1. Mg4Ag2Au4InPb (space group No. 10): DFT-PBEsol electronic density of states near the Fermi level (within about 0.4 eV) 0.284 states/eV per atom
2. Zr3TiSb2As2 (space group No. 156), P3m1 configuration, 20% heteroatomic pairs: BLYP electronic density of states near the Fermi level (within about 0.4 eV) 0.416 states/eV per atom